Computed values

Compound & Symmetry & Case & Theory & Remark & Result \\
\hline
Bi3S3O2 & I4/mmm & +2.4% biaxial strain in the (001) plane & r2SCAN+D3(BJ) & without LO-TO splitting & highest phonon wavenumber at q = 0 (without LO–TO splitting) 523 1/cm \\
NbS2IBr & P-1, #2 & lattice fixed to that of NbSe2IBr & rVV10 & without LO-TO splitting & highest phonon wavenumber at q = 0 (without LO–TO splitting) 543 1/cm \\
Na2InSbIBr5 & P1 & - & r²SCAN & - & mean Br–neighbor distance (4 nearest neighbors) 3.035 Å \\
strontium manganese iodide Sr2MnI6 & P-31m, #162 & - & HISS & - & highest spin moment of any atom 4.763 μ_B \\
Mn2CoSn intermetallic & F-43m, #216 & - & HSE03 & - & DOS within ~0.2 eV of E_F 0.458 states/eV per atom; spin polarization around the Fermi energy -42.65 %; highest spin moment of any atom 4.035 μ_B \\
strontium arsenide Sr3As2 & P-3m1, #164 & - & PBEsol & - & CBM effective mass 0.42 m0 \\
strontium copper oxide Sr2CuO4 & I4/mmm, #139 & under an applied pressure of 4 GPa & r²SCAN & - & DOS within ~0.2 eV of E_F 0.269 states/eV per atom \\
Ni6In5Sn intermetallic & R32, #155 & - & r²SCAN & - & DOS within ~0.4 eV of E_F 0.508 states/eV per atom; highest zone-center phonon frequency of the computed cell 227.0 1/cm; mixing energy relative to NiSn and NiIn in the P63/mmc structure -3.479 meV/atom \\